Computed values

r2SCAN meta-GGA gives monoclinic Cu1 Ru2 Sn1 (space group No. 6) a volume per atom of 15 Å^3/atom.
r2SCAN meta-GGA gives orthorhombic Ba1 O1 Ti1 (space group No. 63) a magnetic moment of 0.0 μB per atom.
r2SCAN meta-GGA predicts that hexagonal B1 Ru4 (space group No. 194) has a volume per atom of 12 Å^3/atom.
r²SCAN+U gives trigonal Ba4 Li1 Mn1 O12 W2 (space group No. 156) a formation enthalpy of -2.8 eV per atom.
r²SCAN+rVV10 predicts that orthorhombic Fe2 Pd1 S4 (space group No. 31) has a formation enthalpy of -0.5 eV per atom.
r2SCAN meta-GGA predicts that Ba3CrS5 (space group P63/mcm) has a magnetic moment of 0.0 μB per atom.
DFT (PBEsol) gives Fe6GaH (space group R-3) a largest local moment of 1.92 μB, a magnetisation μ$_{0M}$ of 1.81 T, a modulus of the electron spin polarization P(E$_{F}$) of 17 % and an E(lowest non-FM order) − E(FM) of 7 meV per magnetic atom.
r²SCAN+rVV10 predicts that MgPd5P4 (space group P4/mbm) has a mass density of 7.34 g cm⁻³, an E$_{hull}$ (compound itself excluded from the hull) of 51 meV/atom, a cohesive energy of 4.35 eV per atom and a density of states at the Fermi energy of 0.28 per eV per atom.
r²SCAN+DMFT at 600 K with J = 0.4 eV and a fixed double counting, paramagnetic predicts that cubic Fe1 Sb1 Ti1 (space group No. 216) (j: 0.4, double counting: fixed, bands: r2scan, kelvin: 600) has a calculated paramagnetic-phase band gap from dynamical mean-field theory of 0.0 eV, a largest dynamically screened local magnetic moment along a single axis in the paramagnetic phase (DMFT) of 0.60 μB and a maximum root-mean-square z component of the instantaneous local moment in DMFT of 1.63 μB.
r²SCAN+rVV10 predicts that trigonal Au1 Bi1 Zn2 (space group No. 164) has a magnetic moment of 0.0 μB per atom.
r2SCAN meta-GGA gives Sb2TeO8 (space group P21/c) (no spin) a formation enthalpy of -1.2 eV per atom.
HSE06+MBD-FI (on r²SCAN+rVV10's structures) gives α-Bi$_{2}$Te$_{3}$ (scheme: MBD-FI, parts: layers) an interlayer binding energy (HSE06+MBD-FI) of 14.9 meV Å⁻².